{"formula": "bare monoclinic HfO2(001)", "case": "F atom (bonded to Mo; F-Mo 1.81 Å; one of 2 alike) of intact adsorbed MoF6, coverage 0.95 per nm²", "xc": "r2SCAN ΔSCF on r2SCAN+rVV10 geometries", "remark": "not checked against measurements; the surface is metastable, as it has a lower form; partly dissociated, with a bond stretched by over 18%; at best metastable, as a reacted form is lower; a bond of the surface opens", "ΔBE_initial(F 1s) vs. F bonded to Mo in MoF6(g) [eV]": -0.23}
{"formula": "TiN(111), with a full layer of NH in the places of the next N", "case": "F atom (in F5W; bonded to W) of the adsorbed product of the step N-H* + WF6 → N-WF5* + HF, coverage 1.08 per nm²", "xc": "r2SCAN ΔSCF on r2SCAN+rVV10 geometries", "remark": "not checked against measurements; an idealized termination; the product may have lower forms", "F 1s BE shift, initial-state part (adsorbate-free surface WF added, reference: F bonded to W in gas-phase WF6) [eV]": -5.01}